Computed values

Within DFT-PBEsol, GeBi2S2Te2 in Cm (at 4 GPa) is found to have a volume of 26.6 Å³ per atom. Within DFT-PBEsol, Sc₃GaN₄ in R-3m, rhombohedral (fixed Sc₃InN₄ cell) (remark: without LO-TO splitting) is found to have a highest zone-center phonon of 608 cm⁻¹.